First-principles data

crystal	symmetry	case	method	workfunction [eV]
In2Pt3 (10-11)	P63/mmc, hexagonal	-	DFT-r2SCAN	4.6
In2IrSr (170)	Cmcm, orthorhombic	-	DFT-r2SCAN	3.0
Zr4AlN2	P63/mmc	(10-11) surface	DFT-r2SCAN	3.6
Ni5Ca (30-31)	P6/mmm, hexagonal	no spin	DFT-r2SCAN	3.9
MgZn2-type Au2K (10-13)	-	-	DFT-r2SCAN	3.0
Sn2AgP (10-17)	R-3m, rhombohedral	-	DFT-r2SCAN	4.2
SnHf2C MAX phase (10-10)	-	-	DFT-r2SCAN	3.8
Co4Ga3Ge	P4/mmm	(103) surface	DFT-r2SCAN	4.5
Ti4HfN6 (130)	Cmcm, orthorhombic	-	DFT-r2SCAN	3.1
RuTa5 (11-2)	C2/m, monoclinic	-	DFT-r2SCAN	4.7
FeYB2 (101)	Pnma, orthorhombic	-	DFT-r2SCAN	2.7
Fe6AlGe	R-3m	(10-11) surface	DFT-r2SCAN	4.2
Ti6CO2	P-31m	(0001) surface	DFT-PBEsol	4.1
Hf3Ge	P42/n	(130) surface	DFT-r2SCAN	3.7
Ni4Mg8Ca (100)	I4/mmm, tetragonal	no spin	DFT-r2SCAN	3.0
ordered Ta2.5Nb0.5C2 (001)	C2/m, monoclinic	-	DFT-r2SCAN	3.5
Ti4SiN3 (10-10)	P63/mmc, hexagonal	-	DFT-r2SCAN	3.2
ordered Mg1.5Zn0.5Au (111)	Cmmm, orthorhombic	-	DFT-r2SCAN	3.9
La2MgRu2	C2/c	(111) surface	DFT-r2SCAN	2.6
Nb5SiB2 (310)	I4/mcm, tetragonal	-	DFT-r2SCAN	4.2
Zr3O2 (11-23)	R-3c, rhombohedral	-	DFT-r2SCAN	3.4
HfY4N5 (10-17)	R-3m, rhombohedral	-	DFT-r2SCAN	2.4
In2Ag5 (120)	Cccm, orthorhombic	-	DFT-r2SCAN	4.4
AgIrSc2 (110)	Fm-3m, cubic	-	r2SCAN+rVV10	3.9